DFT results

Q: What does r2SCAN+U give for Ni2AlO2(BO3) in Pbam?
A: The D$_{calc}$ is 4.87 g/cc and the energy relative to the most stable decomposition products is -24 meV atom⁻¹.
Experiment gives it a density of 4.65 g/cm³ (X-ray density, X-ray diffraction).

Q: What does DFT (r2SCAN) give for the zirconium osmium nitride Zr$_{4}$Os$_{2}$N in Fd-3m?
A: The D$_{calc}$ is 10.61 g/cc, the energy relative to the most stable decomposition products is 34 meV atom⁻¹, the crystal binding energy relative to isolated atoms is 7.14 eV per atom and the DOS at E$_{F}$ is 0.34 per eV per atom.